surface reaction RhCl(CO)2* + B* ⟶ Rh(CO)2* + BCl* on the Rh(111) slab / r2SCAN+rVV10//rev-vdW-DF2 (remark: the same calculation in rev-vdW-DF2 missed its lab check; the slab's lower magnetic state isn't used) / activation barrier from reactants adsorbed at infinite separation: 0.54 eV
reaction Mo(PhEt)2* + O* → Mo(cyclo[C(CHCH3)CHCHCHCHCH])(PhEt)* + OH* on Mo(110) precovered with 9.1 O per nm², 1.75 nm² cell, PhEt: ethylbenzene / rev-vdW-DF2 (remark: this method missed its lab check on clean surfaces' barriers; includes a transfer of charge that depends on the cell, and is probably overstated) / activation barrier from reactants adsorbed at infinite separation: 2.02 eV
reaction TiH(N(CH3)2)2Cl* + H* → Ti(N(CH3)2)2Cl* + H2* on Al-terminated γ-TiAl(110) / RPBE//rev-vdW-DF2 (remark: the saddle is only one stage's, and another may be higher; DFT didn't follow the whole path) / activation barrier from reactants adsorbed at infinite separation: 1.33 eV
reaction tmm* + O* → CH2C(CH)CH2* + OH* on Ru(0001), tmm: trimethylenemethane / r2SCAN+rVV10//rev-vdW-DF2 (remark: the same calculation in rev-vdW-DF2 missed its lab check) / activation barrier from reactants adsorbed at infinite separation: 1.96 eV
reaction NH3* + I* → NH2* + HI* on Si-terminated tetragonal MoSi2(112) / r2SCAN+rVV10//rev-vdW-DF2 (remark: the same calculation in rev-vdW-DF2 missed its lab check; a lower minimum lies just before the saddle) / activation barrier from reactants adsorbed at infinite separation: 1.38 eV
*NH3 + *I → *NH2 + *HI step over N-terminated ε-phase TaN(10-11) / optB88-vdW//rev-vdW-DF2 (remark: the same calculation in rev-vdW-DF2 missed its lab check) / activation barrier from reactants adsorbed at infinite separation: 2.28 eV
elementary step NH3(ads) + O(ads) → NH2(ads) + OH(ads) on the Al-terminated (110) surface of Al3Ta / optB88-vdW//rev-vdW-DF2 (remark: the same calculation in rev-vdW-DF2 missed its lab check) / activation barrier from reactants adsorbed at infinite separation: 0.49 eV
cyclo[CCCH2CH2CH(O)CHCH2CH2]* + O* → cyclo[CCCH2CH2CCH(O)CH2CH2]* + OH* on Ir(211) / RPBE//rev-vdW-DF2 (remark: a lower path, on which other bonds change too, may exist; a much lower path may exist) / activation barrier from reactants adsorbed at infinite separation: 2.47 eV
the reaction Pt(CH3)2(cod)* + H* → Pt(CH3)(cod)* + CH4* on Si-terminated PtSi(011) (axes b < a < c), cod: 1,5-cyclooctadiene / rev-vdW-DF2 (remark: this method missed its lab check) / activation barrier from reactants adsorbed at infinite separation: 0.81 eV
reaction Ni(Cp)* + O* → Ni* + cyclo[CH(O)CHCHCHCH]* on Ni(111) / RPBE//rev-vdW-DF2 (remark: the path may rise further; only an estimate, as no saddle converged) / activation barrier from reactants adsorbed at infinite separation: 2.29 eV
Co(CH2CHCH2)* + O* → Co* + CH2CHCH2O* on Co(0001) / rev-vdW-DF2 (remark: this method missed its lab check; the saddle is only one stage's, and another may be higher; DFT didn't follow the whole path) / activation barrier from reactants adsorbed at infinite separation: 1.56 eV
reaction H2O* + O* → 2 OH* on Si-terminated C54-TiSi2(111) / RPBE//rev-vdW-DF2 / activation barrier from reactants adsorbed at infinite separation: 0.12 eV
surface reaction CH3N(CH3)CH2C(CH2)O* + O* ⟶ CH3N(CH2)CH2C(CH2)O* + OH* on the Cu(111) slab / optB88-vdW//rev-vdW-DF2 (remark: the same calculation in rev-vdW-DF2 missed its lab check) / activation barrier from reactants adsorbed at infinite separation: 1.15 eV